Crystal  Symmetry  Theory  Remark  Formation energy [eV per atom]
Hf3VN4  Cmmm  GGA-PBE  doubtful: it includes the strain energy of another functional's geometry  -1.55
AgSn2  Fm-3m  optB86b-vdW  doubtful: it includes the strain energy of another functional's geometry  0.02